crystal; space group; theory; result
MnTcO3; R-3; r2SCAN meta-GGA; "magnetic anisotropy field μ₀H_K calculated self-consistently with r²SCAN 7.4 T; magnetic hardness parameter κ (self-consistent r2SCAN) 3.00; theoretical maximum BH product from self-consistent r2SCAN calculations 34 kJ/m³; r2SCAN saturation magnetization μ_0M_s 0.41 T"
Fe3MnTa4; P4/mmm, No. 123; r2SCAN meta-GGA; "magnetic anisotropy field μ₀H_K calculated self-consistently with r²SCAN 5.4 T; magnetic hardness parameter κ (self-consistent r2SCAN) 2.95; theoretical maximum BH product from self-consistent r2SCAN calculations 19 kJ/m³; r2SCAN saturation magnetization μ_0M_s 0.31 T"
BiMn2Sb; P-6m2, No. 187; r2SCAN meta-GGA; "magnetic anisotropy field μ₀H_K calculated self-consistently with r²SCAN 6.2 T; theoretical maximum BH product from self-consistent r2SCAN calculations 190 kJ/m³"
FeNiPt2; I4/mmm; r2SCAN meta-GGA; "magnetic anisotropy field μ₀H_K calculated self-consistently with r²SCAN 6.5 T; magnetic hardness parameter κ (self-consistent r2SCAN) 1.75; theoretical maximum BH product from self-consistent r2SCAN calculations 224 kJ/m³; r2SCAN saturation magnetization μ_0M_s 1.06 T"